Computed values

## xenotime-type scandium orthoarsenate, (100) surface
DFT-r2SCAN results
VBM depth below vacuum: 8.03 eV

## rhombohedral InGeS3 [R-3, rhombohedral], (0001) surface
DFT-r2SCAN results
VBM depth below vacuum: 6.48 eV

## gamma-P3N5 [Imm2], (100) surface
DFT-r2SCAN results
VBM depth below vacuum: 7.58 eV

## trigonal Rb2PtC2 [P-3m1, trigonal], (10-10) surface
DFT-r2SCAN results
VBM depth below vacuum: 1.60 eV

## Zn2PtO4 [Imma], (101) surface
r2SCAN+rVV10 results
VBM depth below vacuum: 4.51 eV

## monoclinic LiCuZrTe3 [C2/m, monoclinic], (001) surface
DFT-r2SCAN results
VBM depth below vacuum: 3.68 eV

## Al2BiAs [I-42d], (110) surface
r2SCAN+rVV10 results
VBM depth below vacuum: 5.01 eV

## orthorhombic K2LiGaAs2 [Cmce, orthorhombic], (010) surface
DFT-r2SCAN results
VBM depth below vacuum: 1.89 eV

## SiSe [P21/c], (100) surface
r2SCAN+rVV10 results
VBM depth below vacuum: 4.88 eV

## NiSb2O6 [P42/mnm], (110) surface
r2SCAN+U results
VBM depth below vacuum: 7.25 eV

## SrTi4O9 [Pmmn], (001) surface
DFT-r2SCAN results
VBM depth below vacuum: 6.64 eV

## orthorhombic In2Ga3As3S3 [Pmm2, orthorhombic], (010) surface
DFT-r2SCAN results
VBM depth below vacuum: 6.01 eV

## skutterudite Ge3Ir2S3, (0001) surface
DFT-r2SCAN results
VBM depth below vacuum: 5.74 eV

## Ca2MgWO6 [P21/c], (010) surface
DFT-r2SCAN results
VBM depth below vacuum: 6.61 eV

## rhombohedral MgHgO2 [R-3m, rhombohedral], (01-12) surface
DFT-r2SCAN results
VBM depth below vacuum: 6.55 eV

## BaCu2O2 [I41/amd], (100) surface
DFT-r2SCAN results
VBM depth below vacuum: 3.41 eV

## orthorhombic V2As24O41 [P222, orthorhombic], (011) surface
DFT-r2SCAN results
VBM depth below vacuum: 6.09 eV

## tetragonal AgAl3P2Te2 [P-4m2, tetragonal], (001) surface
DFT-r2SCAN results
VBM depth below vacuum: 4.12 eV

## trigonal InSiTe3 [P-31m, trigonal], (0001) surface
r2SCAN+rVV10 results
VBM depth below vacuum: 5.43 eV

## Li2ZnSnTe4 [I-42m], (101) surface
DFT-r2SCAN results
VBM depth below vacuum: 5.47 eV

## SrLa4Al4TiO15 [Pmma], (001) surface
DFT-r2SCAN results
VBM depth below vacuum: 6.52 eV

## orthorhombic monocalcium ferrite [Cmcm, orthorhombic], (130) surface
DFT-r2SCAN results
VBM depth below vacuum: 4.37 eV

## ilmenite-type lithium metaarsenate, (0001) surface
DFT-r2SCAN results
VBM depth below vacuum: 6.74 eV

## orthorhombic Zn2BeO3 [Imm2, orthorhombic], (100) surface
r2SCAN+rVV10 results
VBM depth below vacuum: 6.31 eV